| Crystal | Space group | Case | Method | Remark | Result |
|---|---|---|---|---|---|
| tetragonal SrMg₂Rh₂ | #127 | - | DFT (LDA) | - | electronic DOS in a window of about ±0.4 eV centered on the Fermi energy 0.529 states/eV per atom |
| anti-ThCr2Si2-type La₂BiO₂ | - | point defect F_{O}, 1 of 10 replaced | r²SCAN+D3(BJ) | - | substitution energy E_sub -0.57 eV |
| trigonal Ga₆PSb₅ | #156 | point defect V_{Ga}⁰ (site 4 of 6), 36-atom supercell, elemental reference states | DFT-r2SCAN | doubtful | formation energy E_f 2.24 eV |
| tetragonal FeIr₂Rh | #139 | (100) facet, 3.8 Å thin film | DFT (LDA) | - | E_vac − EF 5.21 eV |
| NiBiF5 | C2/c | Cl substituting for F (site 1 of 3), 1 in 20 | MS1 | not the ground state; doubtful: it includes the strain energy of another functional's geometry | substitution energy E_sub 2.22 eV |
| β-Mg₂Si | - | point defect Mg_{Si}⁰, 48-atom host supercell, Si-rich regime | DFT-PBEsol | - | formation energy E_f 3.03 eV |
| Hg2Be3Se3Te2 | Cm | - | DFT (LDA) | doubtful: it includes the strain energy of another functional's geometry | ΔEf -0.37 eV per atom |
| tetragonal Pb₂Sn₂SSe₃ | #99 | - | LC-ωPBE | - | computed maximum gap around the Fermi energy 3.855 eV; computed highest occupied to lowest unoccupied eigenvalue gap 3.855 eV |
| trigonal AgAl | #156 | point defect Zn_{Al} (site 1 of 3), with 16.7% zinc | DFT-HSE06 | - | electronic DOS in a window of about ±0.4 eV centered on the Fermi energy 0.254 states/eV per atom |
| Sr3Au4Al2 | C2/m | - | DFT-PBEsol | - | electronic DOS in a window of about ±0.4 eV centered on the Fermi energy 0.561 states/eV per atom |
| orthorhombic InGaAsSb | #17 | (110) facet, 8.6 Å thin film | HSE12+SOC | - | computed Eg^dir 1.616 eV |
| monoclinic RuCuZn₂ | #12 | point defect Oᵢ⁰, 36-atom host supercell | BEEF-vdW | - | electronic DOS in a window of about ±0.4 eV centered on the Fermi energy 0.562 states/eV per atom |
| orthorhombic SrCuMnSe₃ | #63 | (110) facet, 3.7 Å thin film | PBEsol+DMFT | - | largest long-lived d-shell local moment in the paramagnetic state 4.061 μ_B; maximum equal-time d-shell moment 4.147 μ_B |
| orthorhombic Sr₂MgPd₃Ge₄ | #21 | point defect Ba_{Sr}, 1 of 6 replaced | r²SCAN+SOC | - | electronic DOS in a window of about ±0.4 eV centered on the Fermi energy 0.462 states/eV per atom |
| cubic SrPdSi | #198 | point defect Ag_{Pd}, 1 of 16 replaced | r²SCAN+SOC | doubtful: it includes the strain energy of another functional's geometry | substitution energy E_sub 1.46 eV |
| tetragonal Rh₂Zn | #139 | - | DFT-r2SCAN | - | a 2.732 angstrom; lattice constant c 10.98 angstrom; theoretical density 10.99 g/cm3; mean NN distance 2.656 angstrom; shortest interatomic distance 2.651 angstrom |
| monoclinic Pb₄O₂SBr₂ | #12 | two-dimensional crystal, 2-layer | r²SCAN+rVV10 | - | VBM depth below vacuum 5.67 eV |
| tetragonal Fe₇Co | #139 | - | MEAM (force field) | - | elastic stiffness coefficient c44 129.5 GPa; Voigt-Reuss-Hill Poisson ratio ν_VRH 0.307; vL (polycrystal) 6.069 km s⁻¹; polycrystalline transverse sound velocity 3.204 km s⁻¹; Debye temperature derived from elastic moduli 470.1 K |
| GdVO4 | I41/a | (001) surface, 5.6 Å film | HSE12s | - | maximum site-projected spin moment 6.942 μ_B |
| tetragonal Mn₈Co | #139 | - | DFT-PBEsol | not the ground state; doubtful | ΔEf 0.00 eV per atom |
| IrNi6Cu3Ag2 | Immm | - | DFT-PBEsol | - | volume 12.0 A^3/atom |
| hexagonal NiCl₂ | #186 | two-dimensional crystal, 3-layer | r²SCAN+rVV10 | - | EA 5.00 eV |
| hexagonal Zr₂Ge | #189 | - | PET-OMAD-S (machine-learned potential) | without LO-TO splitting | highest-frequency Γ mode without LO–TO splitting 278 cm^-1 |
| orthorhombic NbV₂W₃Mo₆ | #65 | (010) facet, 14.0 Å thin film | DFT-r2SCAN | - | electronic DOS in a window of about ±0.2 eV centered on the Fermi energy 0.769 states/eV per atom |